Computed values

compound & symmetry & system & functional & remark & result \\
\hline
a free-standing (-111) film of 6 cation layers cut from monoclinic (P21/c) HfO2 & - & with 2 H2O taken up on each face, doped with 1 Ti for Hf per 44 Å² cell, dopants in the middle layers & r²SCAN+rVV10 & not checked against measurements; sensitive to the arrangement of H; the k-mesh can miss a band edge & depth of the valence band maximum below the higher of the two surface vacuum levels 6.54 eV; IE (lower-E$_{vac}$ face) 6.44 eV; depth of the conduction band minimum below the higher of the two surface vacuum levels 3.19 eV; electron affinity (EA) on the lower-vacuum-level side 3.09 eV; calculated bandgap energy (counting any surface states) 3.3 eV \\
rutile GeO2 & P42/mnm & F on O's site next to a vacancy of O, charge 0, spin 1/2, about C2v symmetry, nucleus: Ge with 4 O at 1.87 to 1.99 Å, with the most spin, mean of 2 alike & PBEsol on HSE06 geometries & - & C$_Q$(⁷³Ge) 46.4 MHz; local spin population from Voronoi analysis 0.241 electrons \\